DFT results

crystal	space group	system	theory	result
BaMgAg$_{2}$In$_{2}$	P$\bar{3}$m1	-	LDA	average DOS within approximately ±0.4 eV of the Fermi level 0.483 states/eV per atom
Mg$_{2}$Al$_{2}$Se$_{5}$	P$\bar{3}$m1	sheet, 1 layer	GW (G₀W₀@PBEsol)	calculated band gap 2.99 eV